| formula | symmetry | functional | speed of sound (longitudinal, polycrystalline) [km/s] | transverse sound velocity vt of the polycrystalline aggregate [km/s] | Debye temperature from elastic wave velocities [K] |
|---|---|---|---|---|---|
| Ag₂IrRuLa₄ | #6 | DFT (PBEsol) | 3.017 | 1.377 | 157.2 |
| La₄SeO₃ | #221 | DFT (PBEsol) | 5.112 | 2.851 | 349.2 |
| SnTi₃ | #223 | PET-OMAD-S (machine-learned potential) | 4.934 | 2.277 | 295.4 |
| GaAgRhIr | #216 | PET-OMAD-S (machine-learned potential) | 4.511 | 1.943 | 268.9 |